Formula	Space group	Case	Theory	Remark	Engineering shear strain at the peak stress [%]
tetragonal RuO2	No. 136	rutile-type structure, in shear on (110) along [001], other stresses relaxed	RPBE	not checked against measurements; in r2SCAN an instability sets in before the peak; the crystal gives way abruptly	25.2